{"compound": "tetragonal Ru3Si4", "space_group": "I4122", "system": "(116) facet", "method": "r2SCAN", "surface energy [J/m²]": 1.32}
{"compound": "hexagonal AgBe4SbO7", "space_group": "P63mc", "method": "r2SCAN", "shear modulus [GPa]": 121, "Young's modulus [GPa]": 304}
{"compound": "Mg10V2O13", "space_group": "P-1", "method": "r2SCAN", "density [g/cm³]": 3.83, "energy above competing phases [meV/atom]": 30, "cohesive energy [eV/atom]": 5.42}
{"compound": "trigonal ScI2", "space_group": "P-3m1", "method": "r²SCAN+D4", "exfoliation energy [meV/Å²]": 10.8}